surface reaction CH3CH(ads) + O(ads) → CH3C(ads) + OH(ads) on Ir(100) | r2SCAN+rVV10//rev-vdW-DF2 (remark: the same calculation in rev-vdW-DF2 missed its lab check; a lower minimum lies just before the saddle) | barrier height from the separately adsorbed reactants 0.41 eV
reaction MoO2Br2* + H* → MoO2Br* + HBr* on Mo(321) precovered with 10.8 H per nm², surface cell area 1.11 nm² | optB88-vdW//rev-vdW-DF2 (remark: the same calculation in rev-vdW-DF2 missed its lab check on clean surfaces' barriers; it may split as it lands; a ligand has nearly left the adsorbed molecule; the layer rearranges into a higher form than its reference, and a lower one may exist; close to its periodic image, so may depend on the cell's size; the path's real top is probably higher; only an estimate, as no saddle converged) | barrier height from the separately adsorbed reactants 2.05 eV
the reaction MoF5* + SiH3* → MoF4* + SiH3F* on Si-terminated Mo5Si3(110) | optB88-vdW//rev-vdW-DF2 (remark: the same calculation in rev-vdW-DF2 missed its lab check) | barrier height from the separately adsorbed reactants 1.82 eV
reaction CuI* + H* → Cu* + HI* on Al/Cu-terminated θ-CuAl2(101) | r2SCAN+rVV10//rev-vdW-DF2 (remark: the same calculation in rev-vdW-DF2 missed its lab check; only an estimate, as no saddle converged) | barrier height from the separately adsorbed reactants 1.98 eV
reaction RuCl2(CO)3* + Si* → RuCl(CO)3* + SiCl* on Ru(0001) precovered with 12.6 Si per nm², surface cell area 1.59 nm² | rev-vdW-DF2 (remark: this method missed its lab check on clean surfaces' barriers; the surface itself rearranges; an adsorbed state may be short-lived; it may split as it lands; the layer has a lower arrangement that the search missed; the barrier may be far too high, as the path may not begin at the reactant's lowest pose; the search may have missed a lower arrangement of the layer) | barrier height from the separately adsorbed reactants 0.89 eV
the reaction Rh(CH2CHCH2)(CO)2* + O* → Rh(CH2CHCH2)(CO)* + CO2* on Rh(211) precovered with 7.5 O per nm², 1.07 nm² cell | optB88-vdW//rev-vdW-DF2 (remark: the same calculation in rev-vdW-DF2 missed its lab check on clean surfaces' barriers; the layer rearranges into a higher form than its reference, and a lower one may exist; the barrier may be too low, as DFT didn't follow the whole path; DFT didn't follow the whole path) | barrier height from the separately adsorbed reactants 1.34 eV
RuF* + H* → Ru* + HF* on RuAl(110) (mixed Al/Ru termination) | RPBE//rev-vdW-DF2 (remark: the saddle is only one stage's, and another may be higher; DFT didn't follow the whole path) | barrier height from the separately adsorbed reactants 1.73 eV
conversion of Mo(OH)Cl4* and H* to MoCl4* and H2O* on the mixed Mo–N termination of β-Mo2N(001) | rev-vdW-DF2 (remark: this method missed its lab check; only an estimate, as no saddle converged) | barrier height from the separately adsorbed reactants 1.81 eV
reaction ScCl3* + Si* → ScCl2* + SiCl* on Sc/Si-terminated ScSi(010) (axes c < a < b) | optB88-vdW//rev-vdW-DF2 (remark: the same calculation in rev-vdW-DF2 missed its lab check; close to its periodic image, so may depend on the cell's size) | barrier height from the separately adsorbed reactants 2.59 eV
reaction TiCp2(NH)* + H* → TiCp(NH)* + CpH* on N/Ti-terminated TiN(100) | optB88-vdW//rev-vdW-DF2 (remark: the same calculation in rev-vdW-DF2 missed its lab check; only an estimate, as no saddle converged) | barrier height from the separately adsorbed reactants 0.72 eV
reaction ZrCpCl3* + H* → ZrCpCl2* + HCl* on Al-terminated D023-ZrAl3(110) | rev-vdW-DF2 (remark: this method missed its lab check; the path's real top is probably higher; only an estimate, as no saddle converged) | barrier height from the separately adsorbed reactants 1.43 eV
reaction Ni(CH2CHCH2)(Cp)* + H* → Ni(Cp)* + CH3CHCH2* on Ni/Si-terminated NiSi(010) (axes b < a < c) | rev-vdW-DF2 (remark: this method missed its lab check; a lower path, on which other bonds change too, may exist; the barrier may be far too high, as the path may not begin at the reactant's lowest pose; only an estimate, as no saddle converged) | barrier height from the separately adsorbed reactants 1.11 eV
AlCl3* + CuCl* → AlCl4* + Cu* on Al/Cu-terminated η2-CuAl(001) (b < c < a setting) | rev-vdW-DF2 (remark: this method missed its lab check; only an estimate, as no saddle converged; further bonds break past the saddle) | barrier height from the separately adsorbed reactants 0.59 eV
surface reaction Ni(CH2CHCH2)2(ads) + O(ads) → Ni(CH2CHCH2)(ads) + CH2CHCH2O(ads) on Ni(111) | rev-vdW-DF2 (remark: this method missed its lab check; the saddle is only one stage's, and another may be higher; DFT didn't follow the whole path) | barrier height from the separately adsorbed reactants 1.31 eV
reaction HfCp2Cl2* + H* → HfCpCl2* + CpH* on Si-terminated HfSi(210) (axes b < c < a) | rev-vdW-DF2 (remark: this method missed its lab check; the path may rise further; a lower path, on which other bonds change too, may exist; only an estimate, as no saddle converged) | barrier height from the separately adsorbed reactants 1.42 eV
NH2* + O* → NH* + OH* on Al-terminated NiAl(100) | r2SCAN+rVV10//rev-vdW-DF2 (remark: the same calculation in rev-vdW-DF2 missed its lab check) | barrier height from the separately adsorbed reactants 1.40 eV